First-principles data

Formula; Symmetry; Case; Theory; Electron affinity [eV]
ordered InP0.75Sb0.25; -; thin film exposing the (11-20) face, about 11 Å thick ({110} on the underlying cubic axes); r²SCAN; 4.0
Hg3Zn2Se2Te3(010); Cm; 8.7 Å film; HSEsol; 4.0
MgTeMoO6; -; Ta(Mo) center in a sheet, 1 in 4; HSEsol; 7.6
Rb2HOCl(010); P2_1/m; 8.8 Å film; DFT-LDA; 1.5